DFT results

ordered Rb0.4Na0.6N3 (P-1) was studied in r2SCAN, where its mass per unit volume equals 2.28 g cm⁻³, its E_hull (compound itself excluded from the hull) equals 17 meV per atom and its cohesive energy per atom equals 3.96 eV atom⁻¹.
Ni2LaCaSb2 (P6_3/mmc) was studied in r2SCAN, where its mass per unit volume equals 6.41 g cm⁻³, its E_hull (compound itself excluded from the hull) equals 45 meV per atom, its cohesive energy per atom equals 4.25 eV atom⁻¹ and its density of states at the Fermi level equals 0.45 per eV per atom.
Within r2SCAN, Ce2AsO2 (P63/mmc) is found to have a mass per unit volume of 6.72 g cm⁻³, an E_hull (compound itself excluded from the hull) of 32 meV per atom, a cohesive energy per atom of 6.24 eV atom⁻¹ and a density of states at the Fermi level of 1.07 per eV per atom.
Th2K3Cl9 (P6_3/mmc) was studied in r²SCAN+rVV10, where its mass per unit volume equals 3.37 g cm⁻³, its E_hull (compound itself excluded from the hull) equals 155 meV per atom and its cohesive energy per atom equals 4.17 eV atom⁻¹.
MgSO3·5H2O (P1) was studied in r²SCAN+rVV10, where its mass per unit volume equals 1.95 g cm⁻³, its E_hull (compound itself excluded from the hull) equals 40 meV per atom and its cohesive energy per atom equals 3.86 eV atom⁻¹.
Within r2SCAN, AlGd3O6 (Cmc2_1) is found to have a mass per unit volume of 7.24 g cm⁻³, an E_hull (compound itself excluded from the hull) of 12 meV per atom and a cohesive energy per atom of 6.91 eV atom⁻¹.
Os2ReScB2 (P-62m) was studied in r2SCAN, where its mass per unit volume equals 14.65 g cm⁻³, its E_hull (compound itself excluded from the hull) equals 45 meV per atom, its cohesive energy per atom equals 7.18 eV atom⁻¹ and its density of states at the Fermi level equals 0.46 per eV per atom.
Within r²SCAN+U, Fe3Cr3O8 (Pmma) is found to have a mass per unit volume of 5.02 g cm⁻³ and an E_hull (compound itself excluded from the hull) of 6 meV per atom.
Within r2SCAN, NiFeP (Pnma) is found to have a mass per unit volume of 7.25 g cm⁻³, an E_hull (compound itself excluded from the hull) of -11 meV per atom, a cohesive energy per atom of 4.67 eV atom⁻¹ and a density of states at the Fermi level of 0.25 per eV per atom.
Within PBE, AuMg (Fd-3m) is found to have a mass per unit volume of 10.10 g cm⁻³, an E_hull (compound itself excluded from the hull) of 182 meV per atom, a cohesive energy per atom of 2.70 eV atom⁻¹ and a density of states at the Fermi level of 0.28 per eV per atom.
Within r²SCAN+rVV10, La2SeF4 (R-3m) is found to have a mass per unit volume of 6.18 g cm⁻³, an E_hull (compound itself excluded from the hull) of -18 meV per atom and a cohesive energy per atom of 6.17 eV atom⁻¹.
Within r2SCAN, SrGeN2 (C2/c) is found to have a mass per unit volume of 4.78 g cm⁻³, an E_hull (compound itself excluded from the hull) of 183 meV per atom and a cohesive energy per atom of 4.36 eV atom⁻¹.
Experimentally, ZrO2 (P42/nmc) has a density of 6.1 g/cm³ (tetragonal). Experimentally, ZrO2 (monoclinic, P21/c) has a cohesive energy of 7.562 eV per atom (0 K). Within PBE, tetragonal ZrO2 is found to have a mass per unit volume of 5.91 g cm⁻³, an E_hull (compound itself excluded from the hull) of 36 meV per atom and a cohesive energy per atom of 7.53 eV atom⁻¹.
Measurements on K3BP2 (monoclinic) find a density of 1.802 g/cm³ (single crystal, X-ray density). K3BP2 (Immm) was studied in PBE, where its mass per unit volume equals 1.73 g cm⁻³, its E_hull (compound itself excluded from the hull) equals 11 meV per atom and its cohesive energy per atom equals 3.04 eV atom⁻¹.
AuKS2 (C2/m) was studied in r2SCAN, where its mass per unit volume equals 4.47 g cm⁻³, its E_hull (compound itself excluded from the hull) equals 42 meV per atom and its cohesive energy per atom equals 3.21 eV atom⁻¹.
Within r2SCAN, Li8Sb2O7 (Cm) is found to have a mass per unit volume of 3.45 g cm⁻³, an E_hull (compound itself excluded from the hull) of 71 meV per atom and a cohesive energy per atom of 4.07 eV atom⁻¹.